Within PBEsol, Fe2VCSn (space group P4/mmm) (remark: not the ground state) is found to have a c13 of 80.55 GPa, a c33 of 417.9 GPa, a c44 of 83.51 GPa, a maximum atom-resolved spin moment of 1.330 μB, a Poisson's ratio (Hill) of 0.247 and a longitudinal acoustic velocity (polycrystalline average) of 6.011 km/s.

Mo₃Ta₂ (space group C2/m) was studied in rev-vdW-DF2, where its ΔH_f equals -0.1 eV atom⁻¹.